First-principles data

niobium disilicide in P6_222, Rh impurity, rich limits set by the pure elements or spontaneous vacancies, ignoring other compounds / r²SCAN (remark: this method missed its lab check; this route is in doubt) / activation energy for Nb-vacancy-mediated diffusion at equilibrium under Nb-rich conditions, referenced to the most stable site: 9.25 eV / equilibrium activation energy Q for diffusion via Nb vacancies in the Si-rich limit, measured from its lowest-energy site: 6.91 eV
B-Ta2O5 in C2/c, Co on Ta's site, with the pure elements as reservoirs / HSE06 (remark: an unsure finite-size correction; a hybrid suits this metal reservoir poorly; not checked against measurements) / E_f(q = +6, EF = E_VBM): 3.36 eV
α-cristobalite SiO2(101) with 4.9 single silanols per nm², reaction O-Zr(NMe2)3* + N2H4 → O-Zr(NMe2)2(NHNH2)* + HNMe2 (co-reactant's ligand exchange; following O-H* + Zr(NMe2)4 → O-Zr(NMe2)3* + HNMe2; the grafted Zr is bonded to one O and one OH of the surface), 1.63 nm² cell / r²SCAN+rVV10 (remark: the starting surface has a lower form) / TS bond length of the new H-N bond: 1.31 Å / TS bond length of the new Zr-N bond: 2.42 Å / saddle-point distance R(N···H) of the bond broken in the reaction: 1.28 Å / saddle-point distance R(Zr···N) of the bond broken in the reaction: 2.46 Å / saddle-point imaginary-mode frequency (lower bound): 1013 cm⁻¹
beta-gallium(III) oxide in C2/m, defect pair of Ti at the Ga position and a Ga vacancy (Ti_{Ga}–V_{Ga}), charge +1, spin 1/2, on the Ga site with 4 O at a mean 1.84 Å and the Ga site with 4 O at a mean 1.84 Å, about C2 symmetry, nucleus: O with 2 Ga at 1.98 to 1.99 Å, with the most spin, mean of 2 alike / DD-PBE0 on HSE06 geometries (remark: the ground state is unsure; may be spin-contaminated) / isotropic ¹⁷O hyperfine constant A_iso: -45.7 MHz / axial component of the ¹⁷O hyperfine tensor, (A∥ − A_iso)/2: -136 MHz / ¹⁷O quadrupole coupling constant: -15.0 MHz / N↑ − N↓ in the atom's Voronoi cell: 0.947 electrons